## zinc-blende SiGe
r2SCAN results
electron band mass: 0.27 m₀

## Be2 Ni1 O6 Pd1 in R3, no. 146
r2SCAN results
electron band mass: 1.92 m₀

## BaVI4 in P2/m
r2SCAN+D3(BJ) results
remark: doubtful
electron band mass: 1.19 m₀

## K5CoSeO2 in P4/mmm
PBEsol results
electron band mass: 0.71 m₀